DFT results

Compound & Symmetry & Case & Theory & Remark & Substitutional energy [eV] \\
\hline
Ta3ReS6Se2 & #8 & substitutional P on the Se site (PSe), 1 in 4 & vdW-DF-cx & doubtful: it includes the strain energy of another functional's geometry & 1.3 \\
Cu3SbS4 & #31 & substitutional Sc on the Cu site (ScCu) (site 2 of 2), 1 in 12 & HSE06 & - & -2.8 \\
AgInSe2 & #166 & substitutional Pt on the In site (PtIn), 1 in 7 & MS-B86bl & doubtful: it includes the strain energy of another functional's geometry & 0.3 \\
Hg2Mo2O7 & #2 & substitutional W on the Mo site (WMo) (site 1 of 2), 1 in 8 & PET-MAD-S 1.6 (machine-learned potential) & - & -0.8 \\
HfTi7C2N2 & Pmm2 & Si substituting for C (site 2 of 2), 1 in 8 & r²SCAN-L & doubtful: it includes the strain energy of another functional's geometry & 2.8 \\
C54 TiSi2 & Fddd & V substituting for Si, 1 in 24 & r²SCAN+SOC & doubtful: it includes the strain energy of another functional's geometry & 1.2 \\
ordered BaSe1.5S0.5 & #1 & substitutional Bi on the Se site (BiSe) (site 2 of 3), 1 in 18 & MACE-MPA-0 (machine-learned potential) & - & 0.8 \\
CdAs2 & #98 & substitutional Ru on the Cd site (RuCd), 1 in 8 & HSE06 & doubtful: it includes the strain energy of another functional's geometry & 1.8 \\
antiperovskite Sr3NBi & - & substitutional S on the N site (SN), 1 in 7 & HSE06 & doubtful: it includes the strain energy of another functional's geometry & -2.1 \\
TaTi2C3 & #164 & substitutional B on the C site (BC) (next to 3 Ta and 3 Ti), 1 in 12 & PBEsol & - & 0.6 \\
cubic HgTe & #216 & substitutional Ge on the Te site (GeTe), 1 in 27 & LDA & doubtful: it includes the strain energy of another functional's geometry & 1.4 \\
black P & Cmce & Cl substituting for P, 1 in 24 & HSE06+D3(BJ) & doubtful: it includes the strain energy of another functional's geometry & 2.3 \\
corundum-type Ti2O3 & #167 & substitutional Cu on the Ti site (CuTi), 1 in 16 & MACE-MPA-0 (machine-learned potential) & - & 3.1 \\
cubic In2O3 & - & substitutional Cr on the In site (CrIn) (site 1 of 2), 1 in 16 & PBEsol & - & -0.5 \\
Sc8Se3S4 & #12 & substitutional N on the S site (NS) (site 3 of 3), 1 in 8 & PBEsol & - & 0.8 \\
LaCoIn5 & #123 & substitutional Pd on the Co site (PdCo), 1 in 4 & SevenNet-0 (machine-learned potential) & - & -1.4 \\
Ta2Nb2RuCo7 & C2/m & Au substituting for Co (site 3 of 4), 1 in 21 & MACE-MPA-0 (machine-learned potential) & - & 0.9 \\
BeCdSe2 & #33 & substitutional Sb on the Se site (SbSe) (site 1 of 2), 1 in 16 & HSE06 & - & 2.9 \\
Sr3BeN2O & #123 & substitutional Mg on the Be site (MgBe), 1 in 4 & r2SCAN & - & 2.4 \\
beta-Y2Si2O7 & #12 & substitutional Sr on the Y site (SrY), 1 in 6 & PET-OMat-S (machine-learned potential) & - & 3.4 \\
Cu3Au-type VIr3 & - & substitutional Hf on the vanadium site (Hf_V), 1 in 8 & HSE06 & - & -1.3 \\
In4PAs2Sb & I-42m & Ti substituting for In, 1 in 16 & MACE-MPA-0+D3(BJ) (machine-learned potential) & - & 0.3 \\
ZnTiN2 & #122 & substitutional P on the N site (PN), 1 in 16 & SCAN+rVV10 & doubtful: it includes the strain energy of another functional's geometry & 2.3 \\
Ti6Ge2Si & #157 & substitutional Sb on the Si site (SbSi), 1 in 6 & LDA & doubtful: it includes the strain energy of another functional's geometry & 1.3 \\